Calculated properties

Zr$_{6}$GaP$_{2}$ [P$\bar{6}$2m, #189] by DFT (r2SCAN) → C$_{11}$ 237 GPa, C$_{12}$ 94.1 GPa, C$_{13}$ 86.8 GPa, C$_{33}$ 200 GPa, C$_{44}$ 86.3 GPa